Simulation summary

Q: What does DFT-r2SCAN give for the H_i-H_i complex in cubic Sc2O3 (charge 0, C1 symmetry, local vibrational mode: the highest of 4, mainly a stretch of H-H) (remark: the structure may be metastable in r2SCAN)?
A: The deuterium isotope shift of the vibrational frequency in the harmonic approximation (both defect H atoms replaced by D) is -1256.8 1/cm and the harmonic H/D frequency ratio with both H atoms of the defect replaced by D is 1.414.